DFT results

We ran HSE on O substituting for N in antiferroelectric NaCN [Pmmn] (1 in 16) and found that its substitution energy E_sub is -0.12 eV.
When bulk CoAsS (cobaltite, Pca21) is measured, the band gap is 0.75 eV (298 K). When the (010) face of cobaltite (CoAsS) (16.5 Å film) is calculated with LDA (remark: doubtful: the gap is so narrow that the bands may be crossed or inverted), the computed VBM–CBM gap is 0.13 eV.
We ran rMS-RPBEl on the Mg2Pt (101) surface [I4/mcm, tetragonal] (6.3 Å film) (remark: doubtful) and found that its density of states within about 0.2 eV of the Fermi energy is 0.407 states/eV per atom.
We ran LDA on the Y3Si (010) surface [Pnma, orthorhombic] (9.0 Å film) and found that its work function φ is 3.08 eV.
We ran HSE on ScAgCrWO8 [I-4m2, tetragonal] and found that its enthalpy of mixing ΔH_mix from the I-4m2 end members ScAgCr2O8 and ScAgW2O8 is 39.84 meV atom⁻¹.
We ran GGA-PBEsol on Au_{Co} (13-fold site) in ScTi2Co3 [P4/mmm, tetragonal] (1 in 12) and found that its density of states within about 0.4 eV of the Fermi energy is 0.934 states/eV per atom, its spin polarization near E_F is -0.09 %, its total spin moment m_s of the cell is 0.208 Bohr magnetons and its largest on-site spin moment is 0.310 Bohr magnetons.
We ran GGA-PBEsol on Co2Cu2Al [R-3m, rhombohedral] and found that its enthalpy of formation is 0.00 eV/atom.
We ran MACE-MPA-0 (machine-learned potential) on MgRuO3 [P6322, hexagonal] and found that its C44 is 41.19 GPa, its maximum zone-centre phonon frequency ω_max of the modelled cell is 636.1 cm⁻¹, its ν_H is 0.321, its polycrystalline longitudinal sound velocity is 6.218 km/s, its S-wave velocity of the polycrystalline material is 3.193 km/s and its Debye characteristic temperature from elastic data is 473.4 K.
Experiment gives ZnSe (F-43m) a surface energy of 0.6 J/m² ((110) face, fracture energy, fracture experiments). When the ZnSe (11-20) surface [R3m, rhombohedral] (9.9 Å film) is calculated with LDA (remark: doubtful: it includes the strain energy of another functional's geometry), the surface formation energy is 0.47 J/m².
When the (11-20) surface of V4AuC2S [P-6m2] (7.5 Å film) is calculated with r²SCAN, the density of states within about 0.2 eV of the Fermi energy is 0.686 states/eV per atom.
We ran MACE-MPA-0 (machine-learned potential) on Ta3MoW2Al2 [I4mm, tetragonal] and found that its S-wave velocity of the polycrystalline material is 2.361 km/s and its Debye characteristic temperature from elastic data is 310.8 K.
When Lu substituting for Y (next to 2 Sb, 1 Sn and 3 Te) in Y8SnSb3Te4 [R-3m] (6.25% Lu) is calculated with optB88-vdW, the density of states within about 0.4 eV of the Fermi energy is 0.352 states/eV per atom.
We ran GGA-PBEsol on V_{Fe}⁰ (site 4 of 4) in Fe5Ni3B4 [Amm2, orthorhombic] (36-atom cell, from the pure elements) and found that its formation energy E_f is 2.08 eV.
We ran GGA-PBEsol on AuGaSe2 [Pna21, orthorhombic] and found that its softest optical mode frequency at q = 0 (negative if unstable) is 10.90 cm⁻¹.
We ran SOGGA11 on Sb_{Sn} in NbNiSn [P63/mmc, hexagonal] (1 in 12) and found that its substitution energy E_sub is 0.08 eV.
We ran HSE on Nb3WC4 [R-3m, rhombohedral] (remark: doubtful: it includes the strain energy of another functional's geometry) and found that its enthalpy of formation is -0.45 eV/atom.
When CaMg2ZnN [P4/mmm] is calculated with GGA-PBEsol, the S-wave velocity of the polycrystalline material is 3.691 km/s and the Debye characteristic temperature from elastic data is 467.0 K.
We ran r2SCAN+D3(BJ)-ATM on Na_{Ca} in CaCuPtGe2 [I-4m2, tetragonal] (1 in 5) and found that its density of states within about 0.4 eV of the Fermi energy is 0.411 states/eV per atom.
We ran r²SCAN on the RhNiCu2 (11-20) surface [R-3m, rhombohedral] (7.7 Å film) and found that its density of states within about 0.2 eV of the Fermi energy is 0.867 states/eV per atom, its spin polarization near E_F is -48.03 % and its largest on-site spin moment is 0.784 Bohr magnetons.
When V_{N}⁰ (site 1 of 5) in Hf5TiCN5 [Pm, monoclinic] (24-atom cell) is calculated with r²SCAN, the average outward breathing displacement of the defect's nearest neighbours is 0.021 Å and the largest displacement of a host atom is 0.046 Å.
When Hg_{Cd} in Rb2CdZnF6 [Fm-3m, cubic] (1 in 4) is calculated with DD-RSH-CAM, the computed largest gap near E_F is 8.282 eV and the computed HOMO-LUMO gap is 8.282 eV.
We ran AM05 on the (110) surface of Zr2InAl [Pmmm] (7.5 Å film) and found that its density of states within about 0.2 eV of the Fermi energy is 1.001 states/eV per atom.
When Te substituting for Se in InAlSe2 [I4/mcm] (1 in 16) is calculated with r²SCAN, the density of states within about 0.4 eV of the Fermi energy is 0.115 states/eV per atom.
When Si_{Bi} in tetragonal zircon BiVO4 (1 in 6) is calculated with AM05 (remark: doubtful: it includes the strain energy of another functional's geometry), the substitution energy E_sub is 0.16 eV.